First-principles data

DFT (r2SCAN) predicts that an O atom (bonded to 1 In, 1 Ga and 1 Zn; 3.98 Å from the defect) at an O vacancy holding one H (charge +1; as H on metal; the missing O was bonded to 2 In, 1 Ga and 1 Zn; nearest metals Ga at 2.0 Å, In at 2.0 Å, In at 2.5 Å, Zn at 2.8 Å and Zn at 3.5 Å) in a-InGaZnO4 (low density, 4.75 g/cc) (remark: not checked against measurements; a learned potential made the glass; without the cell's charged background, about 0.2 eV higher per unit of positive charge; with the core hole its sign may differ) has an initial-state O 1s binding energy relative to the average for oxygen in the defect-free film of 0.45 eV and an O 1s BE shift (initial state only, same atom, defective minus pristine) of 0.00 eV.